DFT results

interstitial H in amorphous In2O3 (in cells of 150 atoms), 150-atom sample no. 1
functional: DD-PBE0
remark: a learned potential made the glass; the activation energy is too high, to judge by measurements on In-Ga-Zn oxides
long-range diffusion barrier relative to the most stable site, q = +1: 1.28 eV